Within DFT-r2SCAN, a neutral zirconium vacancy (V_Zr) in Hf₄ZrC₂N₃ [I4mm] (supercell size: 50 atoms) is found to have a density of states N(E) averaged over approximately EF ± 0.4 eV of 0.231 states/eV per atom.

Germanium at the aluminum position (Ge_Al) (next to 6 Al, 4 Ni and 4 Ru) in RuRhNiAl₃ [P4mm] (on 1 of 12 sublattice sites) was studied in r²SCAN+rVV10, where its density of states N(E) averaged over approximately EF ± 0.4 eV equals 0.282 states/eV per atom.

Within DFT-HSE06, a neutral nickel vacancy (V_Ni) in Y₅NiPb₃ [P6₃/mcm] (supercell size: 36 atoms) is found to have a density of states N(E) averaged over approximately EF ± 0.4 eV of 0.519 states/eV per atom.

hexagonal pentatitanium trisilicide was studied in TM, where its density of states N(E) averaged over approximately EF ± 0.4 eV equals 0.694 states/eV per atom.

Within optPBE-vdW, LaTi₇Ni₄ [Imm2] (pair in the far arrangement) is found to have a density of states N(E) averaged over approximately EF ± 0.4 eV of 1.509 states/eV per atom.

A neutral vanadium-on-titanium antisite defect in Hf₃TiVN₅ [R3m] (supercell size: 40 atoms) was studied in DFT-PBEsol (remark: doubtful: the cells may differ in a second way, such as a distortion that only some of them made, so their differences needn't come from the stated change), where its density of states N(E) averaged over approximately EF ± 0.4 eV equals 0.400 states/eV per atom.

Within DFT-HSE06, In substituting for Nb (site 1 of 2) in monoclinic Nb6C5 [C2/m] (1 in 18) is found to have a density of states N(E) averaged over approximately EF ± 0.4 eV of 0.260 states/eV per atom.

Within DFT-HSE06, a neutral native titanium interstitial (Tiᵢ) in Ti₇Co₃ [P6₃mc] (supercell size: 40 atoms) is found to have a density of states N(E) averaged over approximately EF ± 0.4 eV of 0.742 states/eV per atom.

MgFeNi₂C [P4/mmm] was studied in DFT-PBEsol, where its density of states N(E) averaged over approximately EF ± 0.4 eV equals 0.777 states/eV per atom, its spin polarization near EF equals -7.31 %, its arithmetic mean of the Voigt and Reuss shear moduli equals 102.4 GPa, its VRH Young's modulus equals 261.9 GPa, its elastic modulus C11 equals 378.2 GPa and its elastic modulus C12 equals 102.6 GPa.

A neutral Ba interstitial in Ba5Ga5Sn [P-6m2] (33-atom cell) was studied in DFT-r2SCAN, where its density of states N(E) averaged over approximately EF ± 0.4 eV equals 0.314 states/eV per atom.

Within DFT-HSE06, Ca₉In₃N₂ [P-3m1] is found to have a density of states N(E) averaged over approximately EF ± 0.4 eV of 0.609 states/eV per atom.

Within r²SCAN+rVV10, Sc₃Si₂ [P4/mbm] is found to have a density of states N(E) averaged over approximately EF ± 0.4 eV of 0.816 states/eV per atom.

Within DFT (LDA), Os substituting for Ru in Ba2MgRuO6 [Fm-3m] (1 in 4) (remark: not the ground state) is found to have a density of states N(E) averaged over approximately EF ± 0.4 eV of 0.437 states/eV per atom, a spin polarization near EF of 27.83 %, a total spin moment per cell of 6.273 μ_B and a maximum atom-resolved spin moment of 1.200 μ_B.

Within DFT (LDA), Hf₄AlC₃ [P6₃/mmc] is found to have a density of states N(E) averaged over approximately EF ± 0.4 eV of 0.222 states/eV per atom.

Lead at the gallium position (Pb_Ga) in La₅Ru₂Ga [Fmmm] (on 1 of 4 sublattice sites) was studied in rev-vdW-DF2, where its density of states N(E) averaged over approximately EF ± 0.4 eV equals 0.865 states/eV per atom.

Within DFT-HSE06, Be substituting for As in Cu3AsS4 [P-43m] (1 in 4) is found to have a density of states N(E) averaged over approximately EF ± 0.4 eV of 0.368 states/eV per atom.